Calculated properties

Formula & System & Method & Remark & Solution energy at the most stable site (relative to the free gas, negative if bound, median of 5 cells) [eV] \\
\hline
amorphous MgAl$_2$O$_4$ network & one Ar atom & PBE0-D3(BJ) on r²SCAN+rVV10 geometries & not checked against measurements; a learned potential made the glass & 1.39 \\